Computed values

According to PBEsol, CaZnP (C2/m) has a hole mass (harmonic mean over directions) of 1.102 m_e, a shear modulus (Hill average) of 31.65 GPa, a Young's modulus (Hill average) of 81.39 GPa, a median energy of the optical transitions of 3.242 eV, a Poisson's ratio (Hill average) of 0.286 and a longitudinal speed of sound in a polycrystal of 5.358 km/s.
At the LDA level, Cu4SnGeS2Te4 (Pmm2) (1 + 1 superlattice) shows a density of states within about 0.4 eV of the Fermi level of 0.302 states/eV per atom.
According to PBEsol, AsBiInP (P3m1, No. 156) (3:3 superlattice) has an energy of formation of 0.1 eV per atom.
According to MACE-MPA-0 (machine-learned potential), CoIr7Ni4 (Cmmm, No. 65) has a volume of 13 Å³ per atom.
At the LDA level, AlCo2Cu2GaRu2 (P4mm, No. 99) (1:1 superlattice) shows a net moment of 0.4 μB per atom.
According to MS0, BiNb2O8Sb (Cm, No. 8) (2:2 superlattice) has an onset of strong absorption (10 per μm) of 3.505 eV, a reflectance at 589 nm of 20.54 %, a refractive index at 589 nm of 2.658, an extinction coefficient at 589 nm of 0.000, a refractive index at 193 nm of 1.953 and an extinction coefficient at 193 nm of 1.803.
According to AM05, Co8MoPt2W (P-4m2, No. 115) (1:1 superlattice) (remark: doubtful) has a density of states within about 0.4 eV of the Fermi level of 1.508 states/eV per atom, a spin polarisation near the Fermi level of -47.61 % and a largest spin moment on one atom of 1.104 μB.
At the BLYP level, AuCdTi2 (Pmm2, No. 25) (3:3 superlattice) shows a density of states within about 0.4 eV of the Fermi level of 0.842 states/eV per atom.
According to PBEsol, Yb4Bi2O (I4/mmm) has an energy of formation of -1.8 eV per atom.
According to vdW-DF3-opt1, HfS2Se2Ta (Cm, No. 8) has a density of states within about 0.4 eV of the Fermi level of 0.382 states/eV per atom.
According to r2SCAN, Li2WS3 (R-3c) has a volume of 15 Å³ per atom.
At the PBEsol level, AlInMn2 (P4/mmm, No. 123) shows a volume of 15 Å³ per atom.
According to HSE06, InPbTi4 (Amm2, No. 38) (1:1 superlattice) has a theoretical band gap of 0.0 eV.
According to LDA, FePt2W (P4/mmm, No. 123) has a volume of 14 Å³ per atom.
At the PBEsol level, Ti4ZnGaN2 (P-3m1) (2 + 2 superlattice) shows a density of states within about 0.4 eV of the Fermi level of 0.470 states/eV per atom.
At the PBEsol level, Co2Ni (Pnma, No. 62) shows a net moment of 1.3 μB per atom.